ωB97M-V/SMD//B3LYP-D4 gives the second intermediate of Si–O bond scission in Si(OSiH₃)F₂–OSiH₃ (SiO₂ cluster model) by aqueous F⁻ (2 further explicit waters, etchant at 1 mol/L, associative path; at this point: adduct) a Wiberg bond order (WBO) of the silicon–oxygen bond to the leaving group of 0.55, an IAO charge on the central Si atom of 1.93 e and an IAO charge on the leaving O of -1.02 e. rev-vdW-DF2 predicts that gaseous MgC20H36N4P2, the monomer of Mg2(C10H18N2P)4 (C10H18N2P has SMILES CC(C)(C)c1n[n-]c(C(C)(C)C)p1) (from the crystal with space group P21/c, 2 formula units per primitive cell, an ordered model of a disordered crystal) has a molecular dipole moment of 0.03 D. HSE06 gives an As dangling bond (backed by two Ga and one In) with S in place of the As near the interface of Al2O3 on In0.5Ga0.5As(110) (0.6 Å into the In0.5Ga0.5As from interface 1, the upper (110) face of In0.5Ga0.5As against Al2O3) (remark: one site in one model) a spin-only total magnetic moment of the supercell, charge state +1 of 1 Bohr magnetons, a nearest-neighbor distance of the S atom, to Ga, charge state +1 of 2.306 Å, a Q(S) from IAO analysis, charge state +1 of -0.36 e and a largest Hirshfeld atomic magnetic moment, on As, in charge state +1 of 0.68 Bohr magnetons. PBEsol on rescaled r2SCAN geometries gives a freestanding [0001]-oriented nanowire, 0.42 nm in diameter, of Ni₂Al₃ (No. 164) (5 atoms per repeat, as Al3Ni2) (remark: not checked against measurements; run without spin, though it may be magnetic) an excess energy with respect to bulk at 0 K of 1.693 eV per atom and a (E − E_bulk)/A at 0 K (A the nominal surface area) of 2.11 J m-2. ωB97X-D3(BJ) predicts that the transition state for the gas-phase protolysis reaction RhCl₃ + PH₃ → Rh(PH₂)Cl₂ + HCl (singlet path) has a bond-forming H···Cl distance of 1.51 Å and a Mayer bond order of the forming H-Cl bond of 0.52. r2SCAN ΔSCF on r2SCAN+rVV10 geometries gives a surface Zn atom (bonded to 4 O; 1.3 Å below the adsorbate-free surface's top heavy atom; one of 4 alike) beside intact adsorbed HfCp(NMe2)3 on hydroxylated w-ZnO(0001) with a bridging OH coverage of 5.6 nm⁻² (coverage 0.92 per nm²) (remark: its lab check passed, but had no case like this; the slab has an unscreened polarization field; partly dissociated, with a bond stretched by over 18%; the slab's own field lowers the top's lines by roughly 0.2 eV against the substrate's; a bond of the surface opens) a Zn 2p3/2 initial-state shift vs. the substrate line of 0.30 eV. r2SCAN predicts that an O atom (bonded to 3 Ga; 3.24 Å from the defect) at an O vacancy holding two H (charge 0; as two H on metals; the missing O was bonded to 3 Ga; nearest metals Ga at 1.9 Å, Ga at 2.2 Å, Ga at 2.6 Å, Ga at 2.7 Å and Ga at 2.9 Å) in amorphous-phase Ga₂O₃ (remark: not checked against measurements; a learned potential made the glass; with the core hole its sign may differ) has an initial-state O 1s core-level binding energy shift relative to the O average in the defect-free film of 0.42 eV and an initial-state ΔBE(O 1s) vs. the same atom without the defect of 0.16 eV. r2SCAN gives a Zn atom (bonded to 4 O; 3.99 Å from the defect) (the higher in coupling of 2 such) at an O vacancy with one H 3.0 Å away (charge -1; as H on metal; the missing O was bonded to 1 In and 3 Zn; the metals nearest to the vacant site are Zn at 1.4 Å, Zn at 1.5 Å, In at 2.1 Å, Zn at 2.5 Å and Zn at 3.2 Å) in amorphous In-Zn-O with In:Zn = 1:3 (remark: such values missed their lab check; a learned potential made the glass; it may ionize in a larger cell; metals trap two of the electrons, and in HSE06 such forms are almost never as stable as charge +1) a ⁶⁷Zn C_Q of 28.7 MHz and an electric field gradient asymmetry parameter of 0.59. PBEsol on r2SCAN geometries predicts that Ge dissolved in Mo₂C (No. 60) (rich limits set by the pure elements or spontaneous vacancies, ignoring other compounds) (remark: not checked against measurements) has a Mo-rich equilibrium activation enthalpy of interstitial diffusion, with its most stable site as the zero of energy of 3.10 eV and a C-rich equilibrium activation enthalpy of interstitial diffusion, with its most stable site as the zero of energy of 3.40 eV. RPBE on rescaled rev-vdW-DF2 geometries gives chlorine diffusion from below toward the Mo(111) surface (1.9 Cl atoms/nm², from its most stable site 2.15 to 4.3 Å deep to that on the surface) (remark: not checked against measurements; the saddle leads to a state with a displaced host atom; not the effective barrier, as the route passes a lower minimum that would trap the atom) an ETS − EIS without zero-point energy of 0.38 eV. HSE06 on r2SCAN geometries predicts that an O atom (bonded to 2 In and 1 Ga; 2.93 Å from the defect) at interstitial H (charge -1; as a hydroxyl; nearest metals In at 2.4 Å, Zn at 2.4 Å, In at 2.5 Å, Ga at 2.6 Å and In at 3.1 Å) in a-In–Ga–Zn–O with cation ratio In:Ga:Zn = 3:2:1 (remark: such values missed their lab check; a learned potential made the glass; metals trap two of the electrons, and in HSE06 such forms are almost never as stable as charge +1) has a ¹⁷O quadrupolar coupling constant C_Q of 5.16 MHz. PBEsol predicts that Mg/Sb co-substituted anatase TiO₂ with 1 Mg and 2 Sb on the Ti sublattice per 16 f.u. (lowest arrangement found, stress-free, space group C2, the ideal anatase cell's axes a ≤ b, single domain at 0 K and fixed strain) (remark: the same calculation in r2SCAN+rVV10 missed its lab check) has a mean static relative permittivity of 41.5, a static εr (E ∥ a) of 50.5, a b-axis static k value of 50.5 and a c-axis static dielectric constant of 23.4. HSE06 gives Ga on Mg's site next to Ti on Mg's site in MgO (Fm-3m) (charge 0, spin 1/2, about C2v symmetry, nucleus: Mg with 6 O at 2.01 to 2.12 Å, 5.0 Å from the atom with the most spin, mean of 2 alike) (remark: this charge is never the stable one; the isotropic part lacks core polarization) a ²⁵Mg principal hyperfine coupling constant of smallest magnitude of 0.79 MHz, a ²⁵Mg principal hyperfine coupling constant of intermediate magnitude of 0.88 MHz and a principal value of A(²⁵Mg) with the greatest magnitude of 0.96 MHz. LDA on r2SCAN+rVV10 geometries gives an orthorhombic (Pca2_1) ZrO₂(111) ferroelectric capacitor with Ru(0001) electrodes at zero bias (6 cation planes thick, hcp Ru strained to fit the film, abrupt single-domain model, polarization counted from cubic fluorite, polarized from bottom to top, with one O vacancy just above cation plane 5 from the bottom (by its place in the cubic fluorite), on a site that is fourfold in the bulk, one per 46 Å², neutral cell) (remark: not checked against measurements) a vacancy formation energy E_f (O₂ reference at 0 K, no correction) of 5.98 eV. RPBE//rev-vdW-DF2 predicts that Rh(acac)(cod) adsorbed on Rh(111) precovered with 4.5 C2H5 per nm² (1.57 nm² cell, acac: acetylacetonate, cod: 1,5-cyclooctadiene) (remark: the same calculation in rev-vdW-DF2 missed its lab check on clean surfaces) has an adsorption energy E_ads (negative = bound) of 1.33 eV. HSE06 + transition-state theory with a kT/h prefactor gives a Ga dangling bond (backed by three N) near the interface of SiO2 on the polar faces of Al0.25Ga0.75N (0.6 Å into the Al0.25Ga0.75N from interface 1, the metal face, (0001), of Al0.25Ga0.75N against SiO2, total charge 0, reaction: among the atoms of Ga-H + H′2, a step that breaks Ga-H and H-H and forms Ga-O and H-H) (remark: one path at one site in one model; a more direct path may be much lower; the H2 is bound to the site; not checked against measurements) a log10 of the ZPE-corrected forward rate constant in s⁻¹ at 125 °C of 5.6 and a log10 of the ZPE-corrected forward rate constant in s⁻¹ at 400 °C of 8.8.